According to r2SCAN+rVV10, Im-3m W(100) on P42/mnm IrO2(110), fit 2 has an interface separation energy of 4.88 J m-2, a smallest cross-interface atomic separation of 2.10 Å and a ΔΦ (W relative to IrO2) of -1.81 eV. At the r2SCAN+rVV10 level, rhenium(0001) on a corundum-type indium oxide (0001) substrate (remark: this method failed a lab check: a work of adhesion's change between two substrates) shows a work of interfacial separation per unit area of 1.87 J m-2, a min(W_sep, 2γ_metal) of 1.87 J m-2 and a wetting angle of 115 deg. According to r2SCAN+rVV10, trigonal Ti6O(10-10) on an α-GaF3(01-12) substrate has a smallest cross-interface atomic separation of 1.96 Å and an interface dipole Δ of -2.92 eV. According to r2SCAN+rVV10 with HSE06 band edges, Ima2 Sr2In2O5(100) on Pbam PbZrO3(001) has a valence band lineup (Sr2In2O5 measured from PbZrO3) of 2.42 eV and a conduction band lineup (Sr2In2O5 measured from PbZrO3) of 1.18 eV. At the r2SCAN+rVV10 with HSE06 band edges level, trirutile magnesium antimonate (100) contacted by body-centered cubic sodium(100) (remark: this method failed a lab check: a barrier's change between two metals on one substrate) shows a Schottky barrier height for electrons of -0.247 eV and a Schottky barrier height for holes of 3.52 eV. At the r2SCAN+rVV10 level, Fm-3m AgBr(110) on F-43m AlAs(110), fit 2 shows an interface separation energy of 1.21 J m-2, a smallest cross-interface atomic separation of 2.48 Å and an interface dipole Δ of 0.319 eV. At the r2SCAN+rVV10 with HSE06 band edges level, rhombohedral cadmium chloride (0001) contacted by hcp erbium(10-11) (remark: this method failed a lab check: a barrier's change between two metals on one substrate; 4f levels left out) shows a Schottky barrier height for electrons of -0.147 eV and a Schottky barrier height for holes of 5.01 eV. At the r2SCAN+rVV10 level, copper(001) on a diniobium carbide (01−11) substrate shows a work of interfacial separation per unit area of 3.36 J m-2, a min(W_sep, 2γ_metal) of 3.36 J m-2, a wetting angle of 48.6 deg and an interface spacing of 1.99 Å. At the r2SCAN+rVV10 level, Im-3m Mo(100) on Im-3m Ta(100), fit 4 shows an interface separation energy of 7.13 J m-2, a smallest cross-interface atomic separation of 2.81 Å and a ΔΦ (Mo relative to Ta) of -0.0818 eV. At the r2SCAN+rVV10 with HSE06 band edges level, a cubic potassium chloride (100)/cubic barium zirconate (100) heterostructure shows a valence band lineup (KCl measured from BaZrO3) of -0.649 eV and a conduction band lineup (KCl measured from BaZrO3) of 1.27 eV. At the r2SCAN+rVV10 with HSE06 band edges level, Pnnm CrB4(100) on P63mc AlN(10-10) (remark: this method failed a lab check: a barrier's change between two metals on one substrate) shows a Schottky barrier height for electrons of 2.90 eV and a Schottky barrier height for holes of 2.74 eV. At the DFT (r2SCAN) level, Sc2Ti13Re4Os2B18 (Cmmm) (partner: Cu(111)) shows an adhesion work on the Cu(111) surface (r2SCAN meta-GGA) of 3.65 J m-2 and a W_ad/W_coh with Cu(111) (r2SCAN) of 1.16. According to r2SCAN+rVV10, cubic Laves phase YPt2(100) on a cubic beryllium sulfide (100) substrate (remark: this method failed a lab check: work of separation) has an interface separation energy of 2.08 J m-2. At the r2SCAN+rVV10 level, Fm-3m NaF(100) on Fm-3m PbSe(100), fit 2 shows an interface separation energy of 0.286 J m-2, a smallest cross-interface atomic separation of 2.99 Å and an interface dipole Δ of -0.483 eV. According to r2SCAN+rVV10, ruthenium(0001) on a Zr-terminated calcium zirconate (010) substrate (remark: this method failed a lab check: a work of adhesion's change between two substrates) has a work of interfacial separation per unit area of 1.67 J m-2, a min(W_sep, 2γ_metal) of 1.67 J m-2 and a wetting angle of 119 deg. According to DFT (r2SCAN), a (101) slab of NaLiSrSiO4 (I-4) has a surface formation energy of 0.95 J m-2. At the r2SCAN+rVV10 level, rutile-type iridium oxide (101) on a hexagonal magnesium telluride (10-10) substrate shows a smallest cross-interface atomic separation of 1.94 Å and an interface dipole Δ of -0.199 eV. At the a dielectric-dependent hybrid with spin–orbit coupling level, the interface of β-Ga1.75In0.25O3 with β-Ga0.75Al1.25O3, coherently strained to (010)-oriented β-Ga2O3 (remark: this method failed a lab check: barrier for holes) shows a valence band lineup (β-Ga1.75In0.25O3 measured from β-Ga0.75Al1.25O3) of 0.0318 eV. According to HSE06 with spin–orbit coupling, the interface of GaSb0.6875As0.3125 with Al0.8125In0.1875As, coherently strained to (001)-oriented In0.25Ga0.75As has a conduction band lineup (Al0.8125In0.1875As measured from GaSb0.6875As0.3125) of 0.00845 eV, a valence band lineup (GaSb0.6875As0.3125 measured from Al0.8125In0.1875As) of 1.21 eV, a computed band gap of GaSb0.6875As0.3125 of 0.727 eV and a computed band gap of Al0.8125In0.1875As of 1.95 eV. At the DFT (r2SCAN) level, Ti11MoRe2Os2B16 (Pmm2) shows a computed band gap E_g of 0.00 eV. At the DFT (r2SCAN) level, a (102) slab of CaErIr2 (P4/mmm) shows a surface formation energy of 1.43 J m-2. At the DFT (r2SCAN) level, Nb2CoIr2 (Cmmm) shows a V/N of 14.8 Å³ per atom. According to r2SCAN+rVV10, IrAl3 (P63/mmc) (partner: Mg(0001), face: (1 1 0)) has a r2SCAN+rVV10 work of adhesion W_ad with Mg(0001) of 1.69 J m-2, a wetting ratio with the magnesium (0001) surface calculated using r2SCAN with the rVV10 van der Waals correction of 1.20 and an interfacial energy γ with the magnesium (0001) surface calculated using r2SCAN+rVV10 of 0.58 J m-2. At the r2SCAN+rVV10 level, tetragonal titanium aluminide (001) on a β-Li3Sb(111) substrate, lattice match 3 (remark: this method failed a lab check: work of separation) shows an interface separation energy of 1.55 J m-2.